Relaxed structures from a DFT study of these cases:
- H2 adsorbed on wurtzite CoO(0001) with 5.7 bridging OH per nm² (a model of cobalt's native oxide), carrying the product of MoO2Cl2 → MoO2Cl* + Cl*
- the reaction MoO2Cl* + H2 → MoHO2* + HCl on wurtzite CoO(0001) with 5.7 bridging OH per nm² (a model of cobalt's native oxide), carrying the product of MoO2Cl2 → MoO2Cl* + Cl*
- the reaction MoO2Cl* + H2 → MoHOCl(OH)* on wurtzite CoO(0001) with 5.7 bridging OH per nm² (a model of cobalt's native oxide), carrying the product of MoO2Cl2 → MoO2Cl* + Cl*

They can include metastable forms and reference structures, such as a clean host or a free molecule. Learned potentials proposed many of the starting structures, and made any amorphous part.

A slab (Cl2Co48H16MoO58), relaxed in r2SCAN+rVV10 with the first 40 atoms held:
125
Lattice="12.7368 0 0 -6.3684 11.0304 0 0 0 27.5" pbc="T T F"
H 1.754 0.906 6
H 8.122 0.905 6.001
H 0.161 3.662 6
H 6.529 3.664 6.001
H -1.429 6.42 6.001
H 4.937 6.42 6
H -3.023 9.176 6.001
H 3.343 9.177 6.001
O 1.616 0.841 6.953
O 7.983 0.842 6.953
O 4.662 0.851 7.036
O 11.029 0.853 7.035
O 0.023 3.599 6.952
O 3.07 3.609 7.035
O 6.391 3.6 6.953
O 9.437 3.61 7.036
O -1.568 6.356 6.953
O 1.477 6.366 7.035
O 4.799 6.357 6.953
O 7.845 6.368 7.035
O -3.161 9.113 6.953
O -0.115 9.124 7.035
O 3.206 9.114 6.953
O 6.253 9.125 7.036
Co -0.131 1.685 7.573
Co 6.237 1.686 7.574
Co -1.722 4.443 7.574
Co 4.645 4.444 7.574
Co -3.314 7.199 7.574
Co 3.053 7.201 7.574
Co -4.906 9.958 7.574
Co 1.461 9.959 7.574
Co 3.227 1.888 7.74
Co 9.595 1.89 7.74
Co 1.635 4.645 7.739
Co 8.002 4.647 7.74
Co 0.044 7.403 7.741
Co 6.411 7.405 7.739
Co -1.549 10.16 7.74
Co 4.818 10.162 7.739
O -0.052 1.849 9.51
O 4.749 4.52 9.522
O -1.634 4.617 9.506
O -3.241 7.349 9.515
O 3.141 7.31 9.507
O -4.841 10.096 9.519
O 1.54 10.134 9.536
O 6.348 1.822 9.552
O 3.192 1.825 9.681
O 9.527 1.849 9.713
O 1.611 4.615 9.69
O 7.946 4.637 9.708
O 0.04 7.38 9.702
O 6.352 7.402 9.692
O -1.558 10.1 9.691
O 4.78 10.141 9.691
Co 1.54 0.914 10.135
Co -0.038 3.696 10.139
Co 4.74 6.38 10.1
Co -1.62 6.465 10.138
Co -3.223 9.2 10.129
Co 3.134 9.168 10.089
Co 6.34 3.649 10.23
Co 7.909 0.903 10.286
Co 11.145 0.955 10.348
Co 9.558 3.718 10.322
Co 4.777 0.913 10.363
Co 3.175 3.663 10.372
Co 1.606 6.444 10.416
Co 7.939 6.492 10.367
Co 0.022 9.209 10.43
Co 6.355 9.233 10.4
O 1.51 0.838 12.049
O 4.829 6.195 12.005
O 3.19 8.977 11.986
O -3.238 9.154 12.045
O -0.07 3.62 12.052
O -1.655 6.414 12.053
O 6.444 3.616 12.197
O 4.727 0.878 12.317
O 7.958 0.852 12.268
O 11.148 0.934 12.34
O 3.112 3.597 12.322
O 9.562 3.73 12.301
O 1.603 6.407 12.383
O 7.88 6.57 12.355
O 0.053 9.207 12.402
O 6.307 9.256 12.406
Co 6.338 1.785 12.834
Co 0.052 1.861 12.782
Co 4.782 4.432 12.77
Co -1.535 4.651 12.779
Co 3.316 7.212 12.754
Co -3.148 7.4 12.791
Co -4.734 10.117 12.788
Co 9.531 1.875 12.884
Co 7.951 4.679 12.873
Co 6.171 7.359 12.874
Co 1.756 10.008 12.879
Co 4.591 10.09 12.87
Co 3.026 1.736 13.038
Co 1.448 4.515 13.047
Co -0.111 7.302 13.046
Co -1.704 10.04 13.037
O 1.393 2.638 14.109
O -0.18 5.421 14.102
O -1.763 8.175 14.094
O -3.366 10.908 14.101
O 4.675 7.407 14.246
O 3.195 10.049 14.252
O 9.294 2.024 14.822
O 6.423 2.061 14.779
O 4.821 4.823 14.775
H 4.762 5.816 14.819
H 4.501 8.155 14.831
H -1.86 8.147 15.049
H 3.093 10.629 15.015
H 1.288 2.607 15.063
H 5.707 4.612 15.128
Cl 7.951 4.914 15.124
H -0.325 5.381 15.051
H -3.446 10.891 15.058
Mo 7.84 1.853 15.808
O 7.835 0.211 16.247
Cl 7.799 2.891 17.843

A slab (Cl2Co48H18MoO58), relaxed in r2SCAN+rVV10 with the first 40 atoms held:
127
Lattice="12.7368 0 0 -6.3684 11.0304 0 0 0 27.5" pbc="T T F"
H 1.754 0.906 6
H 8.122 0.905 6.001
H 0.161 3.662 6
H 6.529 3.664 6.001
H -1.429 6.42 6.001
H 4.937 6.42 6
H -3.023 9.176 6.001
H 3.343 9.177 6.001
O 1.616 0.841 6.953
O 7.983 0.842 6.953
O 4.662 0.851 7.036
O 11.029 0.853 7.035
O 0.023 3.599 6.952
O 3.07 3.609 7.035
O 6.391 3.6 6.953
O 9.437 3.61 7.036
O -1.568 6.356 6.953
O 1.477 6.366 7.035
O 4.799 6.357 6.953
O 7.845 6.368 7.035
O -3.161 9.113 6.953
O -0.115 9.124 7.035
O 3.206 9.114 6.953
O 6.253 9.125 7.036
Co -0.131 1.685 7.573
Co 6.237 1.686 7.574
Co -1.722 4.443 7.574
Co 4.645 4.444 7.574
Co -3.314 7.199 7.574
Co 3.053 7.201 7.574
Co -4.906 9.958 7.574
Co 1.461 9.959 7.574
Co 3.227 1.888 7.74
Co 9.595 1.89 7.74
Co 1.635 4.645 7.739
Co 8.002 4.647 7.74
Co 0.044 7.403 7.741
Co 6.411 7.405 7.739
Co -1.549 10.16 7.74
Co 4.818 10.162 7.739
O -0.049 1.845 9.51
O 4.753 4.517 9.523
O -1.631 4.613 9.506
O -3.236 7.346 9.514
O 3.146 7.305 9.507
O -4.838 10.093 9.519
O 1.543 10.133 9.535
O 6.349 1.82 9.552
O 3.195 1.823 9.682
O 9.53 1.846 9.713
O 1.615 4.615 9.69
O 7.949 4.634 9.708
O 0.04 7.378 9.702
O 6.357 7.399 9.693
O -1.557 10.101 9.691
O 4.782 10.138 9.691
Co 1.544 0.911 10.135
Co -0.033 3.692 10.135
Co 4.745 6.377 10.1
Co -1.618 6.46 10.14
Co -3.22 9.196 10.128
Co 3.136 9.165 10.087
Co 6.343 3.646 10.233
Co 7.911 0.902 10.286
Co 9.561 3.714 10.321
Co 4.779 0.911 10.367
Co 11.148 0.952 10.35
Co 3.178 3.661 10.371
Co 1.607 6.444 10.416
Co 7.944 6.489 10.368
Co 0.023 9.208 10.427
Co 6.356 9.231 10.401
O 1.514 0.833 12.049
O -0.066 3.624 12.048
O 4.828 6.196 12.006
O 3.189 8.975 11.983
O -3.231 9.149 12.044
O -1.654 6.407 12.055
O 6.443 3.615 12.2
O 4.727 0.88 12.323
O 7.959 0.851 12.268
O 11.153 0.932 12.34
O 3.114 3.599 12.322
O 9.563 3.724 12.301
O 1.601 6.41 12.383
O 7.88 6.567 12.356
O 0.049 9.208 12.398
O 6.308 9.254 12.407
Co 6.34 1.783 12.839
Co 0.055 1.865 12.776
Co 4.781 4.433 12.773
Co -1.534 4.643 12.782
Co 3.315 7.212 12.757
Co -3.146 7.395 12.792
Co -4.729 10.109 12.783
Co 9.535 1.868 12.884
Co 7.954 4.674 12.871
Co 6.172 7.358 12.875
Co 1.753 10.005 12.876
Co 4.587 10.086 12.871
Co 3.025 1.736 13.04
Co 1.451 4.517 13.047
Co -0.112 7.302 13.042
Co -1.704 10.039 13.038
O 1.395 2.633 14.108
O -0.178 5.41 14.101
O -1.761 8.17 14.094
O -3.37 10.898 14.104
O 4.675 7.408 14.247
O 3.186 10.043 14.253
O 9.31 2.023 14.826
O 6.437 2.06 14.784
O 4.832 4.824 14.779
H 4.768 5.817 14.822
H 4.503 8.154 14.834
H -1.852 8.129 15.049
H 3.074 10.615 15.02
H 1.286 2.589 15.061
H 5.72 4.617 15.128
Cl 7.961 4.91 15.123
H -0.313 5.362 15.051
H -3.436 10.871 15.062
H -6.254 10.857 15.254
H 12.168 0.015 15.491
Mo 7.856 1.856 15.812
O 7.854 0.215 16.258
Cl 7.821 2.898 17.844

A slab (Cl2Co48H16MoO58), relaxed in r2SCAN+rVV10 with the first 40 atoms held:
125
Lattice="12.7368 0 0 -6.3684 11.0304 0 0 0 27.5" pbc="T T F"
H 1.754 0.906 6.001
H 8.122 0.905 6.001
H 0.161 3.662 6
H 6.529 3.664 6.001
H -1.429 6.42 6.001
H 4.937 6.42 6.001
H -3.023 9.176 6.001
H 3.343 9.178 6.001
O 1.616 0.842 6.953
O 7.983 0.842 6.953
O 4.662 0.851 7.036
O 11.029 0.853 7.035
O 0.023 3.598 6.952
O 3.07 3.609 7.035
O 6.391 3.6 6.953
O 9.437 3.61 7.036
O -1.568 6.356 6.953
O 1.477 6.366 7.036
O 4.799 6.357 6.953
O 7.845 6.368 7.035
O -3.161 9.113 6.953
O -0.115 9.124 7.035
O 3.206 9.114 6.953
O 6.253 9.126 7.036
Co -0.131 1.685 7.573
Co 6.238 1.686 7.574
Co -1.722 4.443 7.574
Co 4.645 4.444 7.574
Co -3.314 7.199 7.574
Co 3.053 7.201 7.574
Co -4.906 9.958 7.574
Co 1.46 9.959 7.574
Co 3.228 1.888 7.74
Co 9.595 1.89 7.74
Co 1.635 4.645 7.739
Co 8.002 4.647 7.74
Co 0.044 7.403 7.741
Co 6.411 7.405 7.74
Co -1.55 10.16 7.74
Co 4.818 10.162 7.739
O -0.049 1.838 9.51
O 4.752 4.51 9.523
O -1.631 4.605 9.508
O -3.236 7.34 9.515
O 3.146 7.297 9.508
O -4.834 10.087 9.519
O 1.544 10.124 9.536
O 6.35 1.813 9.551
O 3.193 1.817 9.681
O 9.528 1.842 9.713
O 1.613 4.606 9.69
O 7.951 4.629 9.708
O 0.041 7.371 9.702
O 6.355 7.393 9.692
O -1.555 10.09 9.691
O 4.781 10.133 9.691
Co 1.544 0.904 10.136
Co -0.034 3.684 10.139
Co 4.745 6.368 10.101
Co -1.617 6.453 10.139
Co -3.218 9.188 10.131
Co 3.137 9.154 10.089
Co 6.344 3.64 10.228
Co 7.912 0.892 10.283
Co 11.146 0.948 10.348
Co 9.56 3.708 10.327
Co 4.778 0.903 10.36
Co 3.177 3.654 10.372
Co 1.607 6.435 10.417
Co 7.943 6.483 10.368
Co 0.025 9.199 10.431
Co 6.358 9.226 10.395
O 4.83 6.194 12.006
O 3.189 8.971 11.987
O -3.237 9.148 12.046
O 1.511 0.836 12.05
O -0.067 3.618 12.053
O -1.654 6.408 12.054
O 6.444 3.613 12.195
O 7.955 0.847 12.265
O 4.726 0.869 12.314
O 11.148 0.935 12.339
O 3.118 3.592 12.323
O 9.566 3.719 12.307
O 1.605 6.401 12.383
O 7.882 6.562 12.357
O 0.056 9.2 12.404
O 6.313 9.253 12.4
Co 6.335 1.78 12.825
Co 0.051 1.859 12.782
Co 4.784 4.431 12.773
Co -1.533 4.646 12.782
Co 3.316 7.208 12.757
Co -3.148 7.395 12.793
Co -4.731 10.115 12.789
Co 9.527 1.865 12.892
Co 7.953 4.67 12.874
Co 6.175 7.357 12.873
Co 1.758 10.005 12.882
Co 4.597 10.087 12.859
Co 3.029 1.729 13.039
Co 1.453 4.509 13.047
Co -0.109 7.295 13.046
Co -1.702 10.032 13.036
O 1.396 2.633 14.109
O -0.178 5.416 14.102
O -1.763 8.168 14.094
O -3.365 10.903 14.102
O 4.678 7.414 14.244
O 3.208 10.065 14.247
O 9.253 1.979 14.83
O 6.377 2.077 14.77
O 4.826 4.829 14.777
H 4.768 5.822 14.821
H 4.506 8.162 14.83
H -1.861 8.147 15.05
H 3.13 10.68 14.984
H 1.29 2.607 15.063
H 5.711 4.615 15.13
Cl 7.958 4.898 15.126
H -0.325 5.381 15.051
H -3.446 10.888 15.059
Mo 7.786 1.83 15.803
O 7.74 0.188 16.232
Cl 7.759 2.861 17.841

A slab (ClCo48H17MoO58), relaxed in r2SCAN+rVV10 with the first 40 atoms held:
125
Lattice="12.7368 0 0 -6.3684 11.0304 0 0 0 27.5" pbc="T T F"
H 1.754 0.906 6.001
H 8.122 0.905 6.001
H 0.161 3.662 6
H 6.529 3.664 6.001
H -1.429 6.42 6.001
H 4.937 6.42 6.001
H -3.023 9.176 6.001
H 3.343 9.178 6.001
O 1.616 0.842 6.953
O 7.983 0.842 6.953
O 4.662 0.851 7.036
O 11.029 0.853 7.035
O 0.023 3.598 6.952
O 3.07 3.609 7.035
O 6.391 3.6 6.953
O 9.437 3.61 7.036
O -1.568 6.356 6.953
O 1.477 6.366 7.036
O 4.799 6.357 6.953
O 7.845 6.368 7.035
O -3.161 9.113 6.953
O -0.115 9.124 7.035
O 3.206 9.114 6.953
O 6.253 9.126 7.036
Co -0.131 1.685 7.573
Co 6.238 1.686 7.574
Co -1.722 4.443 7.574
Co 4.645 4.444 7.574
Co -3.314 7.199 7.574
Co 3.053 7.201 7.574
Co -4.906 9.958 7.574
Co 1.46 9.959 7.574
Co 3.228 1.888 7.74
Co 9.595 1.89 7.74
Co 1.635 4.645 7.739
Co 8.002 4.647 7.74
Co 0.044 7.403 7.741
Co 6.411 7.405 7.74
Co -1.55 10.16 7.74
Co 4.818 10.162 7.739
O -0.048 1.852 9.507
O 4.75 4.522 9.522
O -1.63 4.621 9.504
O -3.245 7.347 9.517
O 3.143 7.312 9.508
O -4.843 10.095 9.519
O 1.541 10.135 9.535
O 6.346 1.822 9.551
O 3.194 1.823 9.681
O 9.532 1.853 9.711
O 1.611 4.617 9.69
O 7.94 4.639 9.708
O 0.041 7.383 9.702
O 6.358 7.4 9.695
O -1.561 10.098 9.692
O 4.778 10.136 9.69
Co 1.541 0.915 10.133
Co -0.037 3.697 10.14
Co 4.741 6.383 10.099
Co -1.62 6.468 10.136
Co -3.226 9.198 10.131
Co 3.131 9.169 10.099
Co 6.337 3.647 10.234
Co 7.912 0.907 10.28
Co 11.149 0.953 10.34
Co 9.557 3.724 10.312
Co 4.779 0.911 10.365
Co 3.175 3.662 10.367
Co 1.607 6.446 10.415
Co 7.941 6.49 10.381
Co 0.022 9.212 10.43
Co 6.353 9.232 10.402
O 1.51 0.836 12.047
O 4.831 6.196 12.005
O 3.184 8.977 11.998
O -3.243 9.151 12.047
O -0.075 3.62 12.053
O -1.649 6.422 12.051
O 6.436 3.607 12.201
O 4.727 0.879 12.318
O 7.97 0.86 12.256
O 11.158 0.927 12.325
O 3.106 3.595 12.317
O 9.561 3.746 12.288
O 1.604 6.407 12.382
O 7.881 6.558 12.378
O 0.054 9.214 12.403
O 6.301 9.253 12.408
Co 0.052 1.859 12.781
Co 4.775 4.429 12.762
Co -1.535 4.658 12.776
Co 3.317 7.21 12.756
Co -3.146 7.398 12.792
Co -4.74 10.115 12.787
Co 6.341 1.775 12.856
Co 9.547 1.884 12.864
Co 7.943 4.663 12.876
Co 6.169 7.359 12.878
Co 1.754 10.025 12.88
Co 4.585 10.094 12.877
Co 3.024 1.734 13.035
Co 1.446 4.514 13.045
Co -0.106 7.308 13.045
Co -1.707 10.041 13.035
O 1.392 2.637 14.108
O -0.18 5.424 14.1
O -1.762 8.176 14.094
O -3.372 10.906 14.098
O 4.674 7.399 14.252
O 3.187 10.075 14.263
O 6.464 1.972 14.797
O 9.442 2.065 14.8
O 4.786 4.813 14.773
H 4.744 5.808 14.819
H 4.502 8.146 14.838
H -0.322 5.379 15.049
H -1.857 8.156 15.05
H 3.123 10.673 15.018
H 1.282 2.607 15.062
H 5.659 4.58 15.141
H -3.457 10.897 15.055
Cl 7.921 4.803 15.155
Mo 7.955 1.939 15.76
O 8.034 0.41 16.501
H 7.913 2.846 17.217

A slab (Cl2Co48H18MoO58), relaxed in r2SCAN+rVV10 with the first 40 atoms held:
127
Lattice="12.7368 0 0 -6.3684 11.0304 0 0 0 27.5" pbc="T T F"
H 1.754 0.906 6
H 8.122 0.905 6.001
H 0.161 3.662 6
H 6.529 3.664 6.001
H -1.429 6.42 6.001
H 4.937 6.42 6
H -3.023 9.176 6.001
H 3.343 9.177 6.001
O 1.616 0.841 6.953
O 7.983 0.842 6.953
O 4.662 0.851 7.036
O 11.029 0.853 7.035
O 0.023 3.599 6.952
O 3.07 3.609 7.035
O 6.391 3.6 6.953
O 9.437 3.61 7.036
O -1.568 6.356 6.953
O 1.477 6.366 7.035
O 4.799 6.357 6.953
O 7.845 6.368 7.035
O -3.161 9.113 6.953
O -0.115 9.124 7.035
O 3.206 9.114 6.953
O 6.253 9.125 7.036
Co -0.131 1.685 7.573
Co 6.237 1.686 7.574
Co -1.722 4.443 7.574
Co 4.645 4.444 7.574
Co -3.314 7.199 7.574
Co 3.053 7.201 7.574
Co -4.906 9.958 7.574
Co 1.461 9.959 7.574
Co 3.227 1.888 7.74
Co 9.595 1.89 7.74
Co 1.635 4.645 7.739
Co 8.002 4.647 7.74
Co 0.044 7.403 7.741
Co 6.411 7.405 7.739
Co -1.549 10.16 7.74
Co 4.818 10.162 7.739
O -0.052 1.85 9.51
O 6.346 1.824 9.55
O 4.75 4.521 9.522
O -1.633 4.618 9.508
O -3.238 7.348 9.515
O 3.143 7.309 9.507
O -4.838 10.098 9.518
O 1.538 10.134 9.536
O 3.191 1.825 9.681
O 9.527 1.851 9.713
O 1.614 4.615 9.69
O 7.95 4.636 9.708
O 0.041 7.381 9.703
O 6.357 7.4 9.692
O -1.556 10.097 9.691
O 4.779 10.142 9.691
Co 1.54 0.916 10.136
Co -0.035 3.697 10.136
Co 4.743 6.381 10.099
Co -1.617 6.465 10.143
Co -3.222 9.199 10.128
Co 3.132 9.167 10.088
Co 6.342 3.652 10.228
Co 7.908 0.904 10.28
Co 11.145 0.957 10.348
Co 9.56 3.718 10.326
Co 4.776 0.91 10.358
Co 3.178 3.662 10.373
Co 1.606 6.444 10.418
Co 7.944 6.49 10.37
Co 0.021 9.208 10.439
Co 6.356 9.233 10.394
O 4.83 6.199 12.003
O 3.185 8.973 11.986
O -3.238 9.153 12.043
O 1.508 0.839 12.05
O -0.067 3.62 12.051
O -1.648 6.418 12.059
O 6.446 3.624 12.194
O 4.721 0.873 12.31
O 7.953 0.863 12.261
O 11.143 0.942 12.339
O 3.119 3.595 12.323
O 9.566 3.73 12.308
O 1.602 6.399 12.384
O 7.879 6.568 12.359
O 0.058 9.212 12.411
O 6.31 9.257 12.398
Co 6.327 1.79 12.816
Co 0.05 1.862 12.78
Co 4.783 4.437 12.774
Co -1.528 4.651 12.777
Co 3.313 7.207 12.753
Co -3.149 7.4 12.791
Co -4.732 10.117 12.787
Co 9.525 1.877 12.892
Co 7.954 4.678 12.88
Co 6.171 7.363 12.874
Co 1.762 10.022 12.87
Co 4.594 10.09 12.851
Co 3.028 1.733 13.04
Co 1.454 4.51 13.048
Co -1.702 10.037 13.037
Co -0.109 7.297 13.068
O 1.395 2.636 14.108
O -0.175 5.41 14.114
O -1.772 8.176 14.094
O -3.366 10.907 14.101
O 4.671 7.42 14.243
O 3.211 10.073 14.246
O 9.222 1.956 14.829
O 6.348 2.091 14.762
O 4.825 4.839 14.777
H 4.765 5.832 14.82
H 4.496 8.171 14.823
H -1.861 8.155 15.05
H 3.146 10.721 14.957
H 1.293 2.61 15.063
H 5.71 4.625 15.13
Cl 7.957 4.892 15.134
H -0.338 5.347 15.059
H -3.446 10.888 15.057
H 1.253 7.592 15.291
H 1.428 8.319 15.34
Mo 7.749 1.805 15.793
O 7.677 0.154 16.189
Cl 7.733 2.813 17.841

A slab (Cl2Co48H18MoO58), relaxed in r2SCAN+rVV10 with the first 40 atoms held:
127
Lattice="12.7368 0 0 -6.3684 11.0304 0 0 0 27.5" pbc="T T F"
H 1.754 0.906 6
H 8.122 0.905 6.001
H 0.161 3.662 6
H 6.529 3.664 6.001
H -1.429 6.42 6.001
H 4.937 6.42 6
H -3.023 9.176 6.001
H 3.343 9.177 6.001
O 1.616 0.841 6.953
O 7.983 0.842 6.953
O 4.662 0.851 7.036
O 11.029 0.853 7.035
O 0.023 3.599 6.952
O 3.07 3.609 7.035
O 6.391 3.6 6.953
O 9.437 3.61 7.036
O -1.568 6.356 6.953
O 1.477 6.366 7.035
O 4.799 6.357 6.953
O 7.845 6.368 7.035
O -3.161 9.113 6.953
O -0.115 9.124 7.035
O 3.206 9.114 6.953
O 6.253 9.125 7.036
Co -0.131 1.685 7.573
Co 6.237 1.686 7.574
Co -1.722 4.443 7.574
Co 4.645 4.444 7.574
Co -3.314 7.199 7.574
Co 3.053 7.201 7.574
Co -4.906 9.958 7.574
Co 1.461 9.959 7.574
Co 3.227 1.888 7.74
Co 9.595 1.89 7.74
Co 1.635 4.645 7.739
Co 8.002 4.647 7.74
Co 0.044 7.403 7.741
Co 6.411 7.405 7.739
Co -1.549 10.16 7.74
Co 4.818 10.162 7.739
O -0.056 1.849 9.512
O 6.345 1.826 9.549
O 4.752 4.522 9.522
O -1.634 4.61 9.51
O -3.239 7.346 9.515
O 3.148 7.31 9.507
O -4.835 10.099 9.517
O 1.54 10.133 9.535
O 3.188 1.827 9.68
O 9.525 1.85 9.715
O 1.613 4.614 9.69
O 7.958 4.635 9.71
O 0.04 7.377 9.702
O 6.363 7.4 9.693
O -1.556 10.092 9.69
O 4.781 10.146 9.693
Co 1.537 0.917 10.136
Co -0.035 3.695 10.144
Co 4.747 6.383 10.1
Co -1.619 6.46 10.139
Co -3.222 9.196 10.131
Co 3.135 9.169 10.088
Co 6.345 3.655 10.225
Co 4.773 0.908 10.348
Co 7.907 0.903 10.278
Co 9.561 3.714 10.34
Co 11.143 0.959 10.357
Co 3.179 3.664 10.372
Co 1.609 6.443 10.412
Co 7.947 6.488 10.377
Co 0.024 9.205 10.432
Co 6.359 9.234 10.391
O 4.834 6.205 12.005
O 3.186 8.978 11.985
O -3.238 9.149 12.046
O 1.507 0.841 12.051
O -0.061 3.624 12.059
O -1.653 6.412 12.054
O 6.451 3.631 12.189
O 7.935 0.847 12.258
O 4.714 0.864 12.299
O 3.127 3.599 12.322
O 9.569 3.716 12.327
O 11.136 0.954 12.352
O 1.611 6.406 12.377
O 7.883 6.562 12.367
O 0.058 9.204 12.404
O 6.313 9.262 12.395
Co 6.316 1.791 12.788
Co 0.052 1.864 12.788
Co 4.789 4.444 12.779
Co -1.528 4.653 12.786
Co 3.318 7.215 12.752
Co -3.146 7.396 12.796
Co -4.729 10.12 12.788
Co 4.597 10.095 12.847
Co 9.501 1.863 12.905
Co 7.958 4.673 12.897
Co 6.177 7.367 12.875
Co 1.76 10.008 12.889
Co 3.031 1.735 13.037
Co 1.463 4.518 13.047
Co -0.105 7.303 13.046
Co -1.702 10.033 13.037
O 1.41 2.639 14.109
O -0.168 5.436 14.099
O -1.762 8.174 14.094
O -3.363 10.906 14.101
O 4.676 7.436 14.24
O 3.222 10.079 14.249
O 6.202 2.151 14.73
O 9.079 1.87 14.824
O 4.814 4.859 14.777
H 4.764 5.852 14.82
H 4.498 8.191 14.816
H 3.161 10.759 14.928
H -0.321 5.406 15.047
H 1.333 2.597 15.065
H 5.693 4.633 15.138
H -1.85 8.156 15.05
H -3.441 10.887 15.058
Cl 7.949 4.87 15.152
H -0.925 3.151 15.56
H -1.631 2.992 15.739
Mo 7.577 1.737 15.751
O 7.414 0.075 16.058
Cl 7.61 2.677 17.826
